Simulation summary

substitutional tin (Sn_Zn) with additional hydrogen near the a-Al2O3/a-InGaZn4O7 heterointerface (6.8 Å into the a-InGaZn4O7 from interface 1) was studied in HSE (remark: one site in one model; shallow levels aren't counted), where its stable charge with the Fermi level at the VBM of amorphous InGaZn4O7 equals 3 e and its stable charge with the Fermi level at the CBM of amorphous InGaZn4O7 equals 1 e.